First-principles data

H/Si(100)-(2×1) (1 H per dimer atom) vs a-SiO2 (OH density 4.1 nm⁻²), initial uptake of bis(cyclopentadienyl)dimethylhafnium with no inhibitor, precursor supplied at 10 Pa; transition-state theory on r2SCAN+rVV10 (no better than guessing on published processes) (remark: this method missed its lab check on sticking probabilities; first steps on ideal surfaces, not a film's selectivity; one patch of a glass that a learned potential made; the slab has a lower form; this approach missed its lab check on selectivity); log10 relative uptake rate (H-terminated Si vs. SiO2, 150 °C): -12.6; log10 relative uptake rate (H-terminated Si vs. SiO2, 250 °C): -11.3; log10 relative uptake rate (H-terminated Si vs. SiO2, 350 °C): -10.2